Simulation summary

| Compound | Space group | System | Functional | Lowest ω_opt(Γ) (< 0 if imaginary) [1/cm] |
|---|---|---|---|---|
| ordered CdS0.5Se0.5 | P-4m2, #115 | +2% strain along [100], no Poisson relaxation | PBE | 46.62 |
| C4 Si3 Zr1 | R3m, #160 | - | PET-OMAD-S+D3(BJ) (machine-learned potential) | -80.53 |